First-principles data

Task: estimate the DFT-LDA result for Cd<sub>2</sub>ZnMg<sub>3</sub>S<sub>4</sub>Se<sub>2</sub> in P1, triclinic (remark: doubtful: it includes the strain energy of another functional's geometry).
Answer: mixing energy relative to Mg<sub>2</sub>CdS<sub>2</sub>Se and Zn<sub>2</sub>CdS<sub>2</sub>Se in the Cmc21 structure 4.032 meV/atom